First-principles data

Within transition-state theory on rev-vdW-DF2//r2SCAN+rVV10, MoOCl4 adsorbed on a full inhibitor layer of pyridine (bound by pyridine → C5H4N* + ½ H2; 4.7 per nm²), less one molecule per cell, on clean W(110) surface (A = 1.48 nm², P = 10 Pa) (remark: not checked against measurements; the inhibitors move aside, over an unknown barrier; with estimated vibrations) is found to have a log10 θeq of the intact molecule at 400 °C, neglecting reactions of 0.0.
Within transition-state theory on rev-vdW-DF2//r2SCAN+rVV10, bis(ethylcyclopentadienyl)ruthenium adsorbed on a full inhibitor layer of 1,2,4-triazole (bound by triazole + OH* → C2H2N3* + H2O; 3.4 per nm²) on amorphous SiO2 surface with an OH density of 4.1 nm⁻² (A = 1.45 nm², P = 10 Pa) (remark: not checked against measurements; one patch of a glass that a learned potential made; the slab has a lower form; with estimated vibrations) is found to have a log10 θeq of the intact molecule at 250 °C, neglecting reactions of -8.4.